[HSE06] CoTe5 (P2/m), 3 GPa: calculated band gap = 0.00 eV
[r²SCAN] HfPbS3Te (P3m1): density of states within about 0.2 eV of the Fermi level = 0.375 states/eV per atom
[r²SCAN] YAsO3 (R3m): calculated band gap = 4.65 eV
[PBEsol] Cd4SeS3 (Amm2): volume = 26.8 Å³ per atom
[rev-vdW-DF2] SrPtGa2 (R-3m): density of states within about 0.2 eV of the Fermi level = 0.772 states/eV per atom, mean Fermi velocity = 4.396 10⁵ m/s
[r²SCAN] Ca3TaN3 (Cmcm): volume = 17.1 Å³ per atom
[PET-OMAD-S (machine-learned potential)] NiCu3Ag2 (P-3m1), -1% uniaxial strain along [0001]: lowest optical phonon at the zone centre (negative if imaginary) = 52.72 cm⁻¹
[HSE12] V2MoO8 (Cmm2), -1.5% uniaxial deformation along [010]: calculated band gap = 2.72 eV